Calculated properties

low-density amorphous InGaZnO₄ (5.53 g/cm³), O atom (bonded to 1 In, 1 Ga and 2 Zn at 1.95 to 2.14 Å), defect-free, quenched sample 7 / LAK on r2SCAN geometries (remark: such values missed their lab check; a learned potential made the glass) / nuclear quadrupole coupling constant C_Q of ¹⁷O 1.85 MHz
gaseous Ru(CO)4(N2), name: tetracarbonyl(dinitrogen)ruthenium / r2SCAN-D4//ωB97X-D3(BJ) (remark: not checked against measurements) / vertical IP 8.51 eV / IP_ad 7.69 eV / electron affinity (adiabatic, anion in loosely held pieces) 1.76 eV / VDE (fragmented anion, loosely held together) 3.02 eV